HSE gives an unsaturated As bond with As, Ga and In back-bonds, one each, near the interface of Al2O3 on As-terminated In0.5Ga0.5As(001) (1.3 Å into the In0.5Ga0.5As from interface 1, the upper As-terminated (001) face of In0.5Ga0.5As against Al2O3, total charge +1, reaction: As-H + H on an anion → bare As + H2) (remark: one path at one site in one model; not checked against measurements) a reverse barrier of 1.20 eV.
ωB97M-V//r²SCAN+rVV10 predicts that the reaction O-H* + Hf(NEtMe)4 → O-Hf(NEtMe)3* + HNEtMe (first ligand exchange) on hydroxylated α-cristobalite SiO2(101) with 4.9 single silanols per nm² (1.63 nm² cell) (remark: r2SCAN+rVV10 missed its lab check on barriers; a barrierless path may exist; a lower path may exist; other bonds change too) has a reverse barrier from the adsorbed products of 1.92 eV and an overall barrier height, largest energy difference between any state and a later, higher one, counting desorption of 0.24 eV.
HISS predicts that the •Ga≡N3 defect near the Al2O3/Al0.25Ga0.75N(0001) interface (0.9 Å into the Al0.25Ga0.75N from interface 1, the Ga face, (0001), of Al0.25Ga0.75N against Al2O3, total charge 0, reaction: Ga• + HF → Ga-F + H) (remark: one path at one site in one model; the released atom ends up bonded, not free; not checked against measurements) has a reverse barrier of 0.70 eV.
r²SCAN+rVV10 predicts that the etch step (*Ge)GeF3 + HF(g) + H2O(g) → *GeH + GeF4(g) + H2O(g) (HF breaking the last Ge-Ge back bond, with H2O as the proton's relay; once the site has reacted with 2 HF) on (100) germanium with a 2×1 dimer reconstruction and every dimer atom singly H-terminated (1.28 nm² cell) (remark: this method missed its lab check on barriers; may include the relief of strain in an etched pit) has a reverse barrier from the adsorbed products of 1.05 eV.
rev-vdW-DF2//r²SCAN+rVV10 predicts that the etch step (*C)2SiF2 + HF(g) → (*C)SiF3 + *CH (HF breaking the Si-C back bond; once the site has reacted with 1 HF) on SiC (4H polytype, (0001) surface, each top Si singly H-terminated) (0.98 nm² cell) (remark: r2SCAN+rVV10 missed its lab check on barriers; on the hexagonally stacked one of this polytype's two terraces; other bonds change too) has a reverse barrier of 2.61 eV.
HISS predicts that oxygen vacancy (V_O) close to the interface between amorphous HfO2 and amorphous InGaZnO4 (6.7 Å into the amorphous InGaZnO4 from interface 2, total charge +2, reaction: H in the O vacancy + H on a nearby anion → the vacancy + H2) (remark: one path at one site in one model; not checked against measurements) has a reverse barrier of 0.06 eV.
r²SCAN+rVV10 predicts that an O vacancy near the interface of amorphous HfO2 on amorphous InGa3Zn2O8 (1.0 Å into the amorphous HfO2 from interface 1, total charge 0, reaction: the O vacancy + H2 → 2 H on its cations) (remark: one path at one site in one model; the H2 is bound to the site; not checked against measurements) has a reverse barrier of 1.55 eV.
HISS predicts that a Si dangling bond (backed by three Si, a centre of the Pb family) near the interface of SiO2 on strained Si0.75Ge0.25(110), lattice-matched in-plane to Si (0.7 Å into the Si0.75Ge0.25 from interface 2, total charge +1, reaction: Si-H → bare Si + H in a nearby bond) (remark: one path at one site in one model; may include a change elsewhere in the stack; the same calculation in HSE06 missed its lab check) has a reverse barrier of 0.84 eV.